DFT results

[DFT (r2SCAN)] Ag4CaIn2Sr in R-3m: first-neighbor distance r(Ag–In) = 2.86 Å, first-neighbor distance r(Ca–Ag) = 2.93 Å, first-neighbor distance r(Sr–Ag) = 3.21 Å
[r2SCAN+U] SrCoNbO5 in C2/c: ΔEf = -2.57 eV atom⁻¹
[DFT (r2SCAN)] CrFeTa2 in P4/mmm: computed Eg^SOC = 0.00 eV
[r2SCAN+rVV10] As2S4Sn3Te2 in R-3m: energy separation ΔE to the next valence band = 0.47 eV
[DFT (r2SCAN)] Nb2Pt6Ru in C2/m: N(EF) including spin-orbit coupling = 0.56 per eV per atom, SOC-corrected cohesive energy = 6.08 eV atom⁻¹
[DFT (r2SCAN)] Y4InSnN2 in P-6m2: imaginary part of the interband dielectric function at 3 eV = 7.9, imaginary part of the interband dielectric function at 5 eV = 6.6
[r2SCAN+rVV10] Bi2Br7Rb in P-1: first-neighbor distance r(Bi–Br) = 2.66 Å, first-neighbor distance r(Rb–Br) = 3.65 Å
[DFT (r2SCAN)] Au2Ga4Na in Pnma: real part of the dielectric function at 633 nm = -12, ε″(633 nm) = 22